Computed values

DFT (PBEsol) run on Cu substituting for Ni at the Σ3 (111)[1-10] symmetric tilt grain boundary in CsCl-type NiAl, 1.76 solute atoms per nm² (remark: not checked against measurements) finished: ΔE_seg, most stable site, referenced to the like site in bulk NiAl (negative for binding) = -0.21 eV